{"compound": "gaseous As(iPr)3⁺", "system": "doublet, cation of: triisopropylarsine", "method": "ωB97X-D3(BJ)", "q_Hirshfeld(As) [e]": 0.48, "Hirshfeld charge on each isopropyl ligand [e]": 0.17, "Hirshfeld spin on As": 0.70, "Hirshfeld spin population on each isopropyl ligand": 0.10}
{"compound": "gaseous As(NH2)(OtBu)2⁻", "system": "doublet, anion of: aminobis(tert-butoxy)arsine", "method": "ωB97X-D3(BJ)", "remark": "the ion is at best metastable", "q_Hirshfeld(As) [e]": 0.17, "net Hirshfeld charge on the amido (NH2) group [e]": -0.17, "Hirshfeld charge on each tert-butoxo ligand [e]": -0.50, "Hirshfeld spin on As": 0.71, "sum of Hirshfeld atomic spin populations over the amido ligand": 0.11, "Hirshfeld spin population on each tert-butoxo ligand": 0.09}
{"compound": "gaseous AsMe2(NEtMe)⁺", "system": "doublet, cation of: (ethylmethylamino)dimethylarsine", "method": "ωB97X-D3(BJ)", "q_Hirshfeld(As) [e]": 0.42, "Hirshfeld charge per methyl ligand [e]": 0.10, "Hirshfeld charge on the NEtMe ligand [e]": 0.38, "Hirshfeld spin on As": 0.31, "spin population (Hirshfeld) of each Me ligand": 0.06, "NEtMe spin population (Hirshfeld)": 0.56}